Calculated properties

* β-Si3N4, selenium substituting for nitrogen (Se_N), charge -2, spin 1/2, on the N site with 3 Si at a mean 1.74 Å, about C1 symmetry, nucleus: Se with 3 Si at 2.33 to 2.75 Å, part of the defect, 2.33 Å from the atom with the most spin: DD-PBE0 on HSE06 geometries (remark: this charge is never the stable one; the isotropic part lacks core polarization) isotropic ⁷⁷Se hyperfine coupling constant -5.08 MHz, uniaxial hyperfine parameter (A∥ − A_iso)/2 of selenium-77 81.7 MHz
* monoclinic ZrO2 in P21/c, selenium substituting for oxygen (Se_O), charge -1, spin 1/2, on the O site with 3 Zr at a mean 2.09 Å, about C1 symmetry, nucleus: Se with 4 Zr at 2.48 to 2.96 Å and 3 O at 2.68 to 2.79 Å, part of the defect, 2.49 Å from the atom with the most spin: DD-PBE0 on HSE06 geometries (remark: the isotropic part lacks core polarization) isotropic ⁷⁷Se hyperfine coupling constant -21.2 MHz, uniaxial hyperfine parameter (A∥ − A_iso)/2 of selenium-77 -1.56 MHz
* Si, arsenic–selenium complex (As_Si–Se_Si), charge 0, spin 1/2, about C3v symmetry, nucleus: Se with 3 Si at 2.41 Å, part of the defect, 2.41 Å from the atom with the most spin: DD-PBE0 on HSE06 geometries (remark: probably depends on the cell's size; the isotropic part lacks core polarization) isotropic ⁷⁷Se hyperfine coupling constant 878 MHz, uniaxial hyperfine parameter (A∥ − A_iso)/2 of selenium-77 10.9 MHz